We ran LAK on r²SCAN geometries on an O atom (bonded to 1 Ga and 2 Zn; 3.21 Å from the defect) at an O vacancy with one H 3.5 Å away (charge -1; as H on metal; the missing O was bonded to 2 Ga and 1 Zn; the metals nearest to the vacant site are Ga at 1.3 Å, Ga at 1.8 Å, Zn at 2.1 Å, Ga at 3.2 Å and Ga at 3.5 Å) in amorphous Ga-Zn oxide (Ga:Zn = 2:1) (remark: such values missed their lab check; a learned potential made the glass; metals trap two of the electrons) and found that its ¹⁷O NMR quadrupolar coupling parameter C_Q is 4.57 MHz.
When an O atom (bonded to 1 In and 2 Ga; 2.81 Å from the defect) at an O vacancy holding one H (charge -1; as H on metal; the missing O was bonded to 1 In and 2 Ga; nearest metals In at 1.8 Å, Ga at 2.0 Å, Ga at 2.2 Å, Ga at 3.3 Å and Ga at 3.5 Å) in amorphous InGaO_x (In/Ga = 1/5) is calculated with LAK on r²SCAN geometries (remark: such values missed their lab check; a learned potential made the glass; metals trap two of the electrons, and in HSE06 such forms are almost never as stable as charge +1), the ¹⁷O NMR quadrupolar coupling parameter C_Q is 4.26 MHz.
When an O atom (bonded to 3 In and 1 Ga; 3.47 Å from the defect) at interstitial H (charge +1; as a hydroxyl; nearest metals Ga at 2.3 Å, In at 2.7 Å, Ga at 3.1 Å, In at 3.3 Å and Ga at 3.3 Å) in amorphous InGaO_x (In/Ga = 1/2) is calculated with HSE06 on r²SCAN geometries (remark: such values missed their lab check; a learned potential made the glass), the ¹⁷O NMR quadrupolar coupling parameter C_Q is 3.32 MHz.
When an O atom (bonded to 3 Ga and 1 Zn at 1.85 to 2.40 Å) in amorphous Ga-Zn oxide (Ga:Zn = 5:1) (defect-free, quenched sample 3) is calculated with LAK on r²SCAN geometries (remark: such values missed their lab check; a learned potential made the glass), the ¹⁷O NMR quadrupolar coupling parameter C_Q is 3.47 MHz.
We ran r²SCAN with semicore states on an O atom (bonded to 3 In at 2.12 to 2.18 Å) in amorphous InGaO_x (In/Ga = 2/1) (defect-free, melt-quenched sample 8) (remark: such values missed their lab check; a learned potential made the glass; the sign means little, as η is near 1) and found that its ¹⁷O NMR quadrupolar coupling parameter C_Q is -4.83 MHz.